Q: What does r²SCAN give for FeCoNi2 [Pmm2]?
A: The density of states within about 0.2 eV of the Fermi level is 0.899 states/eV per atom, the mean Fermi velocity is 2.954 10⁵ m/s, the spin polarisation near the Fermi level is -68.26 % and the largest spin moment on one atom is 2.963 μB.

Q: What does vdW-DF2 give for Ag2NiGe [P3m1] (P = 5 GPa) (remark: doubtful: the k-mesh, or the interpolation on it, may be too coarse)?
A: The density of states within about 0.2 eV of the Fermi level is 0.398 states/eV per atom and the mean Fermi velocity is 5.957 10⁵ m/s.

Q: What does PBEsol give for a sheet of TiSSe?
A: The density of states within about 0.2 eV of the Fermi level is 0.270 states/eV per atom.

Task: estimate the r²SCAN result for Ag3In3Sn2 [Pmm2].
Answer: density of states within about 0.2 eV of the Fermi level 0.348 states/eV per atom

Task: estimate the PBE result for NiAs-type MoN.
Answer: density of states within about 0.2 eV of the Fermi level 0.851 states/eV per atom

Task: estimate the PW91 result for InBAs2 [P3m1].
Answer: density of states within about 0.2 eV of the Fermi level 0.162 states/eV per atom

Q: What does LDA give for CuAl3 [C2/m] (fixed AgAl3 cell)?
A: The density of states within about 0.2 eV of the Fermi level is 0.366 states/eV per atom.

Q: What does r²SCAN give for a sheet of TiSnSe4?
A: The density of states within about 0.2 eV of the Fermi level is 0.191 states/eV per atom.

Q: What does LDA give for SnMoSSe3 [P3m1]?
A: The density of states within about 0.2 eV of the Fermi level is 0.231 states/eV per atom.

Task: estimate the revPBE result for antiperovskite Mn3AlN [Pm-3m].
Answer: density of states within about 0.2 eV of the Fermi level 0.608 states/eV per atom, spin polarisation near the Fermi level -25.42 % and largest spin moment on one atom 0.916 μB

Task: estimate the revTPSS result for Ti3Co3GeSi2 [P-6] (ε_[1-100] = +1.2%, uniaxial).
Answer: density of states within about 0.2 eV of the Fermi level 0.758 states/eV per atom

Q: What does PBEsol give for Ti3Pt3Ga2B [Amm2]?
A: The density of states within about 0.2 eV of the Fermi level is 0.796 states/eV per atom.

Task: estimate the PBEsol result for hexagonal NbB2 (uniaxially strained by +2% along [0001], zero transverse strain).
Answer: density of states within about 0.2 eV of the Fermi level 0.352 states/eV per atom, mean Fermi velocity 8.129 10⁵ m/s, energy relative to the unstrained cell 5.224 meV/atom and uniaxial stress, positive in tension 8.949 GPa

Q: What does r²SCAN give for Mn2InB2 [Cmmm]?
A: The density of states within about 0.2 eV of the Fermi level is 0.467 states/eV per atom.

Task: estimate the PBEsol result for rock-salt LaS [Fm-3m] (P = 3 GPa).
Answer: density of states within about 0.2 eV of the Fermi level 0.525 states/eV per atom, mean Fermi velocity 7.447 10⁵ m/s and melting point 2976 K
In experiments on LaS (NaCl type, Fm-3m) at ambient pressure, the melting point is 2327 °C.

Task: estimate the PBEsol result for CsCl-type AuZn (P = 8 GPa).
Answer: density of states within about 0.2 eV of the Fermi level 0.226 states/eV per atom, mean Fermi velocity 14.86 10⁵ m/s and melting point 1142 K
As measured, AuZn (Pm-3m) at ambient pressure has a melting point of 744 °C.

Q: What does PBEsol give for IrPtAl2 [P4/mmm] ((001) biaxial strain, ε = +3%)?
A: The density of states within about 0.2 eV of the Fermi level is 0.295 states/eV per atom.

Q: What does r²SCAN give for GeTe [F-43m]?
A: The density of states within about 0.2 eV of the Fermi level is 0.132 states/eV per atom.

Q: What does PBE give for Sn2GeSi [R3m] (+1.2% uniaxial strain along [11-20])?
A: The density of states within about 0.2 eV of the Fermi level is 0.191 states/eV per atom, the mean Fermi velocity is 4.920 10⁵ m/s, the energy relative to the unstrained cell is 0.622 meV/atom and the uniaxial stress, positive in tension is 0.637 GPa.

Q: What does LDA give for IrPt [R-3m]?
A: The density of states within about 0.2 eV of the Fermi level is 1.344 states/eV per atom and the mean Fermi velocity is 4.789 10⁵ m/s.

Q: What does r²SCAN give for isoferroplatinum (FePt3) (remark: not the ground state)?
A: The density of states within about 0.2 eV of the Fermi level is 0.751 states/eV per atom, the mean Fermi velocity is 4.034 10⁵ m/s, the spin polarisation near the Fermi level is -21.24 % and the largest spin moment on one atom is 3.576 μB.
Experiment gives it an ordered moment of 3.3 μB (Cu3Au type, for Fe, 0 K, saturation moment).

Task: estimate the PBEsol+SOC result for alpha-Sn (+1.5% biaxial (001) strain at constant perpendicular cell length).
Answer: density of states within about 0.2 eV of the Fermi level 0.093 states/eV per atom

Task: estimate the PBE result for K2ReF4Cl2 [P4/mmm] (remark: doubtful).
Answer: density of states within about 0.2 eV of the Fermi level 0.358 states/eV per atom

Task: estimate the PBEsol result for A15 Nb3Pt.
Answer: density of states within about 0.2 eV of the Fermi level 1.215 states/eV per atom